First-principles data

| Crystal | Symmetry | Case | Theory | Remark | Result | measured |
|---|---|---|---|---|---|---|
| rock-salt TiC | Fm-3m | (001) surface, 4.3 Å film | PW91 | doubtful: it includes the strain energy of another functional's geometry | γ$_{surf}$ 1.74 J/m² | TiC (Fm-3m): mean surface energy = 1.19 J/m² (face) |
| SnSiGe$_{2}$ | No. 160 | neutral tin vacancy (V$_\text{Sn}$), 28-atom supercell, elemental reference states | LDA | doubtful: it includes the strain energy of another functional's geometry | defect formation energy 2.54 eV | - |
| In4AsSb3 | R3m | - | GGA-PBEsol | doubtful | density of electronic states g(E) within roughly 0.4 eV on either side of the Fermi level 0.058 states/eV per atom | - |
| vanadium(III) nitride (110) surface | No. 216 | 13.8 Å thick layer | GGA-PBE | - | electron work function 4.63 eV | VN (Fm-3m): work function = 3.56 eV |